{"formula": "GaLaTeSe", "sg": "Pm, #6", "case": "SL with (m, n) = (2, 2)", "xc": "TPSS", "formation energy [eV per atom]": -1.28}
{"formula": "PtFe2Nb", "sg": "P4/mmm, #123", "xc": "PET-OMat-S (machine-learned potential)", "formation energy [eV per atom]": -0.26}